DFT results

When Ga on Si's site next to Se on Si's site in diamond cubic Si (space group Fd-3m) (charge 0, spin 1/2, about C3v symmetry, nucleus: Si with 4 Si at 2.36 Å, 4.49 Å from the atom with the most spin, mean of 3 alike) is calculated with PBEsol on HSE06 geometries (remark: probably depends on the cell's size; the isotropic part lacks core polarization), the isotropic ²⁹Si hyperfine coupling a is -13.4 MHz and the axial ²⁹Si hyperfine coupling b (A∥ = a + 2b) is 0.05 MHz.